Calculated properties

With DFT (r2SCAN), we obtain for Ti6C3N2H (space group C2/m, #12) a volume of 10 A^3/atom.
With r²SCAN+rVV10, we obtain for Rh2AgZn3 (space group Cmmm, #65) a ρ of 10.29 g/cm3, an energy above the lowest-energy combination of other phases of -1 meV/atom, an E_coh of 3.68 eV atom⁻¹ and a density of states at the Fermi energy of 0.14 per eV per atom.
With DFT (r2SCAN), we obtain for LiCuSb (space group F-43m, #216) a theoretical bandgap energy of 0.0 eV.
With DFT (r2SCAN), we obtain for ScNi3(111) (space group Pm-3m, #221) a γ_surf of 2.0 J m⁻².
Calculations on AlGeSe (space group R-3m, #166) with vdW-DF-cx yield a ρ of 4.08 g/cm3 and an energy above the lowest-energy combination of other phases of 10 meV/atom.
Calculations on CsCu4Se3(001) (space group P4/mmm, #123) with DFT (r2SCAN) yield a WF of 1.4 eV.
Calculations on Sn5Te7 (space group C2/m, #12) with r²SCAN+rVV10 (remark: with most of the surface rearranged) yield a degree of elongation of the equilibrium particle shape of 1.28, an equilibrium morphology flatness of 1.24, a percentage of total facet area from the dominant form in the equilibrium morphology of 25 %, a mean specific surface energy of the Wulff polyhedron of 0.324 J m⁻², a formation energy of a 5 nm nanoparticle of -0.117 eV atom⁻¹ and an ECS sphericity of 0.92.
Calculations on Ti3PtN (space group R-3c) with DFT (r2SCAN) yield an E_f of -1.4 eV atom⁻¹.
Calculations on Ti10Si3As3 (space group P-62m, #189) with DFT (r2SCAN) yield a shear modulus of 74 GPa and an E-modulus of 188 GPa.
Calculations on Sr23YbZr4O32 (space group Cmmm, #65) with DFT (r2SCAN) yield a volume of 17 A^3/atom.
Calculations on AgMgGaTe3 (space group C222, #21) with r²SCAN+rVV10 yield a net magnetization of 0.0 Bohr magnetons per atom.
With the study of a defect in HSE06 (with r²SCAN's lattice and size correction), we obtain for Mo on Lu's site in X2-Lu2SiO5 (space group C2/c) a donor ionisation energy EC − ED calculated with HSE06 of 3.12 eV, a defect acceptor charge transition level (CTL) relative to EV from the HSE06 hybrid functional of 5.88 eV and a HSE06 trap depth of the deepest defect level, relative to the nearest band edge of 3.11 eV.
Calculations on Zn3Al2Te6 (space group C2) with r²SCAN+rVV10 yield a ρ of 5.18 g/cm3, an energy above the lowest-energy combination of other phases of 10 meV/atom and an E_coh of 3.02 eV atom⁻¹.
With hybrid DFT (HSE06), we obtain for Ca3PbV12O32 (space group C2/m) a ρ of 3.67 g/cm3 and an energy above the lowest-energy combination of other phases of 16 meV/atom.
Calculations on the (210) surface of ZrNiGe (space group Pnma) (no spin) with DFT (r2SCAN) yield a WF of 4.3 eV.
Calculations on La2Ni2O5 (space group C2/c, #15) with r²SCAN+U yield a theoretical bandgap energy of 2.3 eV.
With DFT (r2SCAN), we obtain for Li3Nb6O11 (space group P-3m1, #164) a shear modulus of 66 GPa and an E-modulus of 168 GPa.
Calculations on LaMgNi2Sn2 (space group P-3m1) with DFT (r2SCAN) yield a theoretical bandgap energy of 0.0 eV.
Calculations on Y3ONS2 (space group C2/m, #12) with hybrid DFT (HSE06) yield a theoretical lowest direct bandgap of 3.38 eV, a theoretical Eg (with SOC) of 3.26 eV, a ρ of 4.44 g/cm3 and an energy above the lowest-energy combination of other phases of 8 meV/atom.
Calculations on BaAu3Si2 (space group C2/m, #12) with DFT (r2SCAN) yield a ρ of 9.65 g/cm3, an energy above the lowest-energy combination of other phases of 20 meV/atom, an E_coh of 4.08 eV atom⁻¹ and a density of states at the Fermi energy of 0.24 per eV per atom.
With DFT (r2SCAN), we obtain for Th2NiP2(10-12) (space group P63/mmc, #194) (no spin) a WF of 2.9 eV.
Calculations on aluminum at an interstitial site (Al(i)) in BiTa7O19 (space group P-6c2, #188) with the study of a defect (r²SCAN, against HSE06's band edges) yield a formation energy of the defect with the Fermi level at mid-gap, under growth conditions that favour it of -0.85 eV and an interstitial formation energy at mid-gap (elemental reference) of -5.28 eV.
With DFT (r2SCAN), we obtain for BiIn28Ga3O48 (space group P-1, #2) an E_f of -1.8 eV atom⁻¹.
Calculations on chalcopyrite MgSiAs2 (space group I-42d) with r²SCAN+rVV10 yield an E_f of -0.4 eV atom⁻¹.